Crystal & Space group & Method & Hill shear modulus [GPa] & Young's modulus (Voigt–Reuss–Hill average) [GPa] & Polycrystalline Poisson's ratio ν (Hill average) & Speed of sound (longitudinal, polycrystalline) [km/s] & Transverse acoustic velocity v_T in polycrystalline form [km/s] & Debye temperature from elastic wave velocities [K] \\
\hline
Mn₂OS & P4̄m2, #115 & PET-OMat-S (machine-learned potential) & 20.65 & 56.45 & 0.367 & 5.209 & 2.390 & 305.2 \\